Computed values

With DFT (PBEsol), we obtain for the monoclinic BaCuCrTe3(0 1 0) surface (P21/m, monoclinic) (10.5 Å film) a magnetization M of 0.5 μB/atom.

Calculations on the (101) surface of FeBi2 (I4/mcm) (8.7 Å film) with HSE12 yield a magnetization M of 0.9 μB/atom.

Calculations on the tetragonal HoAu2(0 0 1) surface (I4/mmm, tetragonal) (4.5 Å film) with DFT (r2SCAN) yield a magnetization M of 1.3 μB/atom.

Calculations on cubic TiMnFePt (F-43m, cubic) with AM05 yield a magnetization M of 1.2 μB/atom.

With hybrid DFT (HSE06), we obtain for a (11-20) film of RbMgCrBr6 (about 10 Å thick, with I for the outermost Br) a magnetization M of 0.3 μB/atom.

With DFT (PBEsol), we obtain for the tetragonal Nb5Mo4Fe(1 1 0) surface (P4/mmm, tetragonal) (9.0 Å film) a magnetization M of 0.1 μB/atom.

Calculations on the trigonal TaCrN(10-10) surface (P31m, trigonal) (4.4 Å film) with DFT (PBEsol) yield a magnetization M of 0.4 μB/atom.

With vdW-DF-cx, we obtain for the (100) surface of Fe2Co2Ni (I4mm) (7.4 Å film) a magnetization M of 1.8 μB/atom.

With DFT (PBEsol), we obtain for monoclinic Fe2Pt2PdNi (Cm, monoclinic) a magnetization M of 1.3 μB/atom.

Calculations on rhombohedral La2FeSnO6 (R-3, rhombohedral) with DFT (r2SCAN) (remark: not the ground state) yield a magnetization M of 0.4 μB/atom.

Calculations on the trigonal PdNi5(10-10) surface (P-3m1, trigonal) (4.4 Å film) with DFT (PBEsol) yield a magnetization M of 0.7 μB/atom.

With DFT (r2SCAN), we obtain for a 2D sheet of monoclinic CaMnCl6 (C2, monoclinic) (1 layer) a magnetization M of 0.4 μB/atom.

With DFT (r2SCAN), we obtain for a (001) slab of Pb2RuBiO6 (about 8 Å thick (on the ordered crystal's own axes), with Ba for the outermost Pb) a magnetization M of 0.3 μB/atom.

Calculations on a (010) slab of Ru2PtGa3 (about 13 Å thick ({110} on the underlying cubic axes), with Fe for the outermost Ru) with rMS-RPBEl yield a magnetization M of 0.4 μB/atom.

Calculations on the tetragonal FeCo3Ga2(1 1 0) surface (P4/mmm, tetragonal) (6.0 Å film) with DFT (PBEsol) yield a magnetization M of 0.9 μB/atom.

Calculations on monoclinic Mn3FeCoPd2Ni (C2/m, monoclinic) with HISS yield a magnetization M of 2.4 μB/atom.

Calculations on rhombohedral CsSmS2 (R-3m, rhombohedral) with MGGAC yield a magnetization M of 1.2 μB/atom.

With HSE06+D3(BJ), we obtain for a 2D sheet of monoclinic TiVPtSe6 (Cm, monoclinic) (2 layers) (remark: doubtful: the run may have ended in a false, metastable or unconverged electronic or spin state) a magnetization M of 0.1 μB/atom.

With DFT (r2SCAN), we obtain for L21 TbPd2Sn a magnetization M of 1.5 μB/atom.

With hybrid DFT (HSE06), we obtain for the tetragonal VGeO4(1 1 0) surface (I41md, tetragonal) (4.4 Å film) a magnetization M of 0.2 μB/atom.

Calculations on FeNiSe4 (P21/c) with BEEF-vdW yield a magnetization M of 0.1 μB/atom.

With rMS-RPBEl, we obtain for rhombohedral MgLa2FeSe6 (R-3, rhombohedral) a magnetization M of 0.1 μB/atom.

Calculations on a 2D sheet of trigonal Mn2GeI6 (P-31m, trigonal) (2 layers) with DFT-LDA (remark: not the ground state) yield a magnetization M of 1.1 μB/atom.

Calculations on cubic Hf4Ta4Mn7Ru (P-43m, cubic) with DFT (r2SCAN) yield a magnetization M of 0.1 μB/atom.